Calculated properties

1. MoH(NH2)Cp2 adsorbed on Mo/N-terminated β-Mo2N(001): rev-vdW-DF2 (remark: some starts fell apart, so it may be short-lived) Mo–H bond distance in the adsorbate 1.83 Å, Mo–N bond distance in the adsorbate 2.17 Å